First-principles data

compound	case	method	smallest-magnitude principal value of the ¹⁷O hyperfine tensor [MHz]	oxygen-17 hyperfine interaction tensor eigenvalue with the middle absolute value [MHz]	largest-magnitude principal value of the ¹⁷O hyperfine tensor [MHz]	core-polarization contribution to the ¹⁷O isotropic hyperfine coupling constant [MHz]
monoclinic HfO2	Ta–Lu complex (Ta_Hf–Lu_Hf), charge +1, spin 1/2, about C1 symmetry, nucleus: O with 3 Hf at 2.03 to 2.16 Å, 2.74 Å from the atom with the most spin	HSE06	0.22	0.61	-31.7	9.00